Computed values

[r2SCAN+rVV10] methylated a-SiO₂ representing SiOCH, with surface densities of 2.8 nm⁻² for Si-CH₃ and 1.4 nm⁻² for OH, reaction O-[C3H9Si]* + SiH2I2 → O-SiH2I* + [C3H9Si]I at a full inhibitor layer of (dimethylamino)trimethylsilane (bound by SiMe3(NMe2) + H* → SiC3H9* + C2H7N; 0.7 per nm²), 1.45 nm² cell (remark: one patch of a glass that a learned potential made; the slab may have a lower form): Bader partial charge on the reacting O atom in the transition-state structure = -1.66 e, Bader partial charge on the reacting I atom in the transition-state structure = -0.48 e